Computed values

1. additional platinum atom in the amorphous Si$_{2}$N$_{2}$O matrix, charge +3, Fermi level at mid-gap, mean over cells' lowest sites: r²SCAN (remark: not checked against measurements; a learned potential made the glass; charge or spin leaves the guest in some cells; the guest binds to a flaw of the glass in some cells) solution energy (against bulk Pt) 8.41 eV, solution energy (against a free Pt atom) 2.74 eV
2. Ni (Fm$\bar{3}$m), vacancy-trapped iodine, ferromagnetic, I next to 12 Ni, including the vacancy's formation, I taken from HI with release of H2: RPBE (remark: not checked against measurements) solution energy (without zero-point energy) 2.76 eV, solution energy (with zero-point energy) 2.78 eV
3. V$_{2}$N (P$\bar{3}$1m), Rh$_{\mathrm{V}}$ defect: RPBE on r²SCAN geometries (remark: not checked against measurements) solution energy (against bulk Rh and bulk V) 2.16 eV
4. NbSi$_{2}$ (P6$_{2}$22), Sn$_{\mathrm{i}}$ defect: r²SCAN (remark: not checked against measurements; it pushes an atom of Si off its site) solution energy (against bulk Sn) 4.41 eV